Calculated properties

DFT-PBE run on MnFeC2O6 [R-3] finished: largest spin moment on one atom = 4.484 μB
PBE+U run on LiMn2Ge3O9 [P-1] finished: volume = 12.7 Å³/atom
WC run on MnTe [P6_3/mmc], at 4 GPa finished: density of states at the Fermi level = 1.109 states/eV per atom, mean Fermi velocity = 2.542 10⁵ m/s, spin polarisation near the Fermi level = -34.76 %, largest spin moment on one atom = 1.556 μB [experiment: MnTe (NiAs type, P63/mmc) at ambient pressure: ordered moment 5 μB (for Mn)]
MACE-MPA-0 (machine-learned potential) run on PdNiBi2 [P-3m1] finished: volume = 21.4 Å³/atom